Simulation summary

Q: What does HSE06 on r2SCAN geometries give for a Ga atom (neighbours O at 1.95, 1.97, 2.05, 2.07 and 2.07 Å; H at 1.70 Å; nearest metal Ga at 3.02 Å; 1.7 Å from the defect) at interstitial H (charge -1; as H on metal; nearest metals Ga at 1.7 Å, Zn at 1.8 Å, Ga at 2.9 Å, Zn at 2.9 Å and Ga at 3.2 Å) in InGaZnO4 in the amorphous phase (remark: such values missed their lab check; a learned potential made the glass; usually not the lowest form at this charge)?
A: The quadrupole coupling C_Q of ⁷¹Ga is 7.6 MHz and the field-gradient asymmetry η is 0.62.

Task: estimate the CCSD(T)//PBE0-D3(BJ) result for the gas-phase reaction BMe2(OH) → BMe2 + OH (remark: not checked against measurements).
Answer: bond dissociation enthalpy at 298 K 622.6 kJ/mol

Task: estimate the transition-state theory on HSE06-D3(BJ)//r2SCAN+rVV10 result for the reaction Ge2H5* → GeH2* + GeH3* (decomposition of an adsorbed fragment; the group's GeH3 moves to a surface Ge atom that is three or more bonds from its site, and its Ge atom bonds to a surface Ge atom that is bonded to its site) at the two atoms of one dimer (Ge-Ge2H5 and Ge-H) on otherwise clean Si(001)-2×1, with its top layer of Ge (2.36 nm² cell) (remark: r2SCAN+rVV10 missed its lab check on barriers; a lower path may exist; other bonds change too).
Answer: log10 of the rate constant of crossing the barrier in s⁻¹ (400 °C) -3.3, log10 of the rate constant of crossing the barrier in s⁻¹ (600 °C) 0.7, log10 of the rate constant of crossing the barrier in s⁻¹ (800 °C) 3.2 and log10 of the rate constant of crossing the barrier in s⁻¹ (1000 °C) 5.0

Q: What does PBEsol ΔSCF on r2SCAN+rVV10 geometries give for a C atom (bonded to 3 H and Si; one of 3 alike) of intact adsorbed SiMe3(OMe) on bare Si(100), with buckled dimers (p(2×2)) (coverage 0.85 per nm²) (remark: its lab check passed, but had no case like this; at best metastable, as a reacted form is lower)?
A: The core-level C 1s binding energy (from the vacuum level of the adsorbate-free surface, calibrated to one measured line) is 289.62 eV.

Q: What does PBEsol ΔSCF on r2SCAN+rVV10 geometries give for a surface F atom (bonded to 3 Al; 2.3 Å below the surface's top heavy atom; one of 7 alike) of fluorinated α-Al2O3(0001), with 5.1 terminal F and 5.1 bridging F per nm² (remark: its lab check passed, but had no case like this)?
A: The core-level F 1s binding energy (from the vacuum level, calibrated to one measured line) is 695.30 eV.

Task: estimate the scalar-relativistic r2SCAN result for a two-atom system of uncharged Ne and Se in free space (lowest electronic state found).
Answer: energy of the next electron configuration found above the lowest (2.8 Å apart) 0.13 eV and energy of the next electron configuration found above the lowest (3 Å apart) 0.07 eV

Task: estimate the r2SCAN + transition-state theory with r2SCAN vibrations result for V_Si in Si2 Ti1 [Cmcm, #63] (remark: this method missed its lab check on diffusion in compounds).
Answer: log10 of the defect's own diffusion coefficient in cm²/s at 300 °C (along c) -5.3

Task: estimate the HSE06 result for Pt atom adsorbed on the surface of a freestanding 1T-HfS2 monolayer (remark: a hybrid suits the metal reservoir poorly; not checked against measurements).
Answer: formation energy when neutral (from fcc Pt) 0.99 eV

Task: estimate the DD-r2SCAN + one-dimensional multiphonon theory with HSE06 coupling result for interstitial H in zinc-blende InP [F-43m] (net spin 1 μB at charge 0 and 0 μB at charge -1, in a metastable form at charge 0) (remark: one charge is never the lowest (negative U); from an extrapolated curve; other routes probably dominate; such values missed their lab check badly, and real capture can be far faster).
Answer: direct multiphonon capture cross-section at 300 K (hole capture at charge -1) 7.5e-15 cm²

Task: estimate the r2SCAN result for a Ga atom (bonded to 4 O; 3.93 Å from the defect) at an O vacancy (charge 0; the missing O was bonded to 3 Ga; nearest metals Ga at 1.6 Å, Ga at 1.6 Å, Ga at 2.3 Å, Ga at 3.3 Å and Ga at 3.7 Å) in a-Ga-Zn-O (cation ratio Ga:Zn = 5:1) (remark: such values missed their lab check; a learned potential made the glass).
Answer: quadrupole coupling C_Q of ⁷¹Ga 16.4 MHz and field-gradient asymmetry η 0.71

Task: estimate the PBEsol result for monoclinic P21/c ZrO2 doped with 6.25% Ge on the cation sites (clamped to the polar phase's (111) plane at 0% biaxial strain, in its own lowest orientation, one quasi-random Zr30Ge2O64 cell) (remark: not checked against measurements; the monoclinic phase is strongly distorted).
Answer: shortest edge of the pseudocubic cell 5.068 Å, middle edge of the pseudocubic cell 5.165 Å and longest edge of the pseudocubic cell 5.390 Å

Task: estimate the harmonic transition-state theory on RPBE//rev-vdW-DF2 result for MoO2Cl2* dissociation to MoOCl2* and O* on Mo/Si-terminated t-MoSi2(110) (remark: it probably has a faster way to split).
Answer: log10 of the forward rate constant in s⁻¹ (200 °C) 9.0, log10 of the forward rate constant in s⁻¹ (300 °C) 9.7, log10 of the forward rate constant in s⁻¹ (400 °C) 10.2, log10 of the backward rate constant in s⁻¹ (300 °C, per site at unit coverages) 8.9 and log10 of the reaction probability per collision from the gas (300 °C) 0.0

Task: estimate the LAK on r2SCAN geometries result for SnO2:Sb (P42/mnm, 6.25% of the Sn sublattice, [Sb] = 1.7×10²¹ cm⁻³) (periodic array of neutral dopants, at the undoped r2SCAN lattice, no spin-orbit coupling) (remark: the same calculation in HSE06 missed its lab check).
Answer: optical effective mass along c (undoped host with as many electrons in rigid bands) 0.397 m_e and optical effective mass perpendicular to c (undoped host with as many electrons in rigid bands) 0.489 m_e

Task: estimate the r2SCAN+rVV10 result for a shorted capacitor of polar (Pca21) Hf0.5Zr0.5O2 (001) between Mo(110) electrodes (8 cation planes thick, ordered alloy, bcc Mo strained to fit the film, abrupt single-domain model, polarization counted from cubic fluorite, with 1/2 O removed for each outermost cation at its top interface) (remark: not checked against measurements).
Answer: difference between the polarities in the two interfaces' mean electron barrier (polarized up minus down) -0.19 eV, energy difference between the polarities (polarized up minus down) 0.17 J/m² and voltage on the top electrode that makes both polarities equally stable (to first order) -0.17 V

Q: What does B2GP-PLYP-D3(BJ)//ωB97X-D3(BJ) give for the gas-phase dissociative ionization e⁻ + SiMe(NEt2) → SiMe⁺ + NEt2 + 2 e⁻ (remark: not checked against measurements)?
A: The thermochemical threshold energy at 0 K is 10.94 eV.

Task: estimate the r2SCAN+rVV10 result for 1-octanethiol adsorbed on clean (110) surface of tungsten (1.48 nm² cell).
Answer: change in the cell's dipole moment on adsorption (positive if its positive end points outward) 0.95 e Å, change in work function on adsorption -1.15 eV, zero-point correction to the adsorption energy -0.03 eV and harmonic entropy of adsorption (250 °C, 1 bar) -232 J/(mol K)

Q: What does r2SCAN give for an O atom (bonded to 2 In, 1 Ga and 1 Zn; 3.78 Å from the defect) at an O vacancy (charge 0; the missing O was bonded to 3 In and 1 Zn; nearest metals Zn at 1.6 Å, In at 2.0 Å, In at 2.2 Å, In at 2.4 Å and In at 3.6 Å) in amorphous 5:1:3 indium-gallium-zinc oxide (remark: not checked against measurements; a learned potential made the glass; it may ionize in a larger cell; with the core hole its sign may differ)?
A: The initial-state O 1s binding-energy shift (relative to its element's mean in the defect-free film) is 0.70 eV and the initial-state O 1s binding-energy shift (relative to the same atom without the defect) is 0.07 eV.

Q: What does ωB97M-V//r2SCAN+rVV10 give for the reaction O-SiH3* + N2H4 → O-SiH2(NHNH2)* + H2 (co-reactant's ligand exchange; following O-H* + SiH3(NiPr2) → O-SiH3* + HNiPr2; the grafted Si is bonded to one O of the surface) on hydroxylated α-cristobalite SiO2(101) with 4.9 single silanols per nm² (1.63 nm² cell) (remark: not checked against measurements)?
A: The adsorption energy before reaction (negative if bound) is -0.86 eV, the reaction energy (from the separated reactants to the separated products) is -0.82 eV, the reaction energy (from the separated reactants to the separated products, at the best site found) is -0.99 eV, the reaction energy (from the separated reactants to the adsorbed products, before desorption) is -0.89 eV and the desorption energy of the gaseous product is 0.07 eV.

Q: What does r2SCAN on r2SCAN+rVV10 geometries give for a Si atom (in C6H18N3Si; bonded to 3 N, and to Ni of the surface) of reacted SiH(NMe2)3 (split into C6H18N3Si (on Al and Ni) and H (on Ni)) on bare NiAl(110) (coverage 1.08 per nm²) (remark: other products may be lower)?
A: The Bader charge of Si (ground state) is 2.20 e, the Bader charge of Si (with the core hole, counting its charge) is 1.64 e and the adsorbate's gain of Bader electrons with the core hole (which overstates the charge transfer) is 1.04.

Task: estimate the HSE06 result for polar orthorhombic (Pca21) ZrO2 with Ce on 25% of the cation sites (stress-free, one quasi-random Zr24Ce8O64 cell, single domain, axis 1 the long one and 3 along the polarization as counted from fluorite) (remark: not checked against measurements; the polar phase is strongly distorted; functionals disagree widely).
Answer: piezoelectric constant d33 -0.4 pm/V and piezoelectric constant d33,f of a clamped film (along c) -1.43 pm/V

Q: What does HSE06 on r2SCAN geometries give for an O atom (bonded to 4 Zn; 3.13 Å from the defect) at an O vacancy holding two H (charge 0; as two H on metals; the missing O was bonded to 4 Zn; nearest metals Zn at 1.7 Å, Zn at 1.8 Å, Zn at 2.8 Å, Zn at 2.9 Å and Zn at 3.7 Å) in a-Ga-Zn-O (cation ratio Ga:Zn = 1:5) (remark: such values missed their lab check; a learned potential made the glass)?
A: The quadrupole coupling C_Q of ¹⁷O is 1.87 MHz.

Q: What does harmonic transition-state theory on rev-vdW-DF2 give for the reaction cyclo[CCHCHCHCH]* → CHCHCHCHC* on Al/Ir-terminated IrAl(110) (remark: this method missed its lab check on barriers)?
A: The log10 of the forward rate constant in s⁻¹ (200 °C) is 4.3, the log10 of the forward rate constant in s⁻¹ (300 °C) is 5.8, the log10 of the forward rate constant in s⁻¹ (400 °C) is 6.8 and the log10 of the backward rate constant in s⁻¹ (300 °C) is 8.1.

Task: estimate the ωB97X-D3(BJ) result for gaseous CH2ClI⁻ (doublet, in loosely held pieces, anion of: chloroiodomethane).
Answer: shortest C-H distance 1.079 Å, C-Cl distance 1.706 Å and C-I distance 3.899 Å

Task: estimate the HSE06 on r2SCAN+rVV10 geometries result for anatase TiO2 with 3 Hf for Ti in 8 formula units (one quasi-random cell, stress-free, space group P2) (remark: not checked against measurements).
Answer: calculated band gap 3.82 eV